DFT results

| Crystal | Symmetry | Case | Method | Remark | γ_surf [J/m²] |
|---|---|---|---|---|---|
| β-silver vanadium trioxide | Cm | (0 1 0)-oriented surface | r2SCAN meta-GGA | - | 0.68 |
| Nb2OsB2 | P4/mnc | (1 1 0)-oriented surface | DFT (PBEsol) | - | 3.35 |
| Sr2CuO2Cl | R-3m | (10-14) surface | r²SCAN+rVV10 | - | 0.67 |
| Ti2ZnN MAX phase | - | (20-21)-oriented surface | r²SCAN+rVV10 | - | 2.18 |
| Hf3MnFe8 | R3m | (01-15)-oriented surface | r2SCAN meta-GGA | - | 2.63 |
| Cs2Rb4O | I4/mmm | (1 0 3)-oriented surface | r2SCAN meta-GGA | perhaps lowered by a distortion | 0.08 |
| MnRhGe | Ima2 | (1 2 1)-oriented surface | r2SCAN meta-GGA | - | 1.62 |
| Pr2SiN3 | Cmce | (0 2 1)-oriented surface | r2SCAN meta-GGA | - | 1.01 |
| Nb6IrAu | Pm-3 | (3 1 2)-oriented surface | r2SCAN meta-GGA | - | 2.60 |
| SrLaNi8B2 | P6/mmm | (11-21)-oriented surface, spin polarization neglected | DFT-LDA | - | 2.13 |
| CaAg2Bi2 | P4/nmm | (1 1 2)-oriented surface | r2SCAN meta-GGA | - | 0.43 |
| rhombohedral lanthanum nickel manganese oxide | - | (11-20)-oriented surface | r2SCAN meta-GGA | - | 1.32 |
| ZrRhSb | F-43m | (100) surface | r²SCAN+rVV10 | - | 2.03 |
| BeGa2S4 | I-42m | (103) surface | DFT (PBEsol) | - | 0.57 |
| half-Heusler HoPtSb | - | (1 1 0)-oriented surface | r2SCAN meta-GGA | - | 1.28 |
| NaTbO2 | I4_1/amd | (1 0 1)-oriented surface | r2SCAN meta-GGA | - | 0.87 |
| Ag2O3 | Fdd2 | (130) surface | r2SCAN meta-GGA | - | 1.07 |
| AgMg2AlSe4 | I-42m | (102) surface | r2SCAN meta-GGA | - | 0.51 |
| Pb8Sn7WTe16 | Cm | (1 0 0)-oriented surface | r²SCAN+rVV10 | - | 0.39 |
| Zr2ZnGa2 | P4/mbm | (210) surface | r2SCAN meta-GGA | - | 1.73 |
| Bi8In4Nb3ReO28 | P1 | (0 1 1)-oriented surface | r2SCAN meta-GGA | - | 0.72 |
| V6MnGa | Pm-3 | (2 0 1)-oriented surface | r2SCAN meta-GGA | - | 2.71 |
| TlBrF | P4/mbm | (1 0 1)-oriented surface | r²SCAN+rVV10 | perhaps lowered by a distortion | 0.28 |
| K2AgVSe4 | Fddd | (013) surface | r²SCAN+rVV10 | - | 0.29 |
| ordered In0.75Ga0.25P | I-42m | (2 1 1)-oriented surface | r2SCAN meta-GGA | - | 0.88 |
| AgCd2InS4 | Pmn2_1 | (1 0 0)-oriented surface | r²SCAN+rVV10 | - | 0.55 |
| ZrFe2Si2 | I4/mmm | (1 0 5)-oriented surface | r2SCAN meta-GGA | - | 2.06 |
| CdAlBiTe | R3m | (01-15)-oriented surface | r²SCAN+rVV10 | may be polar | 0.57 |
| tristrontium aluminate | R-3 | (0001)-oriented surface | r2SCAN meta-GGA | - | 1.12 |
| Mn13Fe3 | Amm2 | (2 1 1)-oriented surface | r2SCAN meta-GGA | - | 1.94 |
| Ba6Ga7O16 | I-43d | (3 1 0)-oriented surface | r2SCAN meta-GGA | - | 0.63 |
| ordered Mg0.2Zn0.8Se | I-4 | (1 3 2)-oriented surface | r²SCAN+rVV10 | - | 0.57 |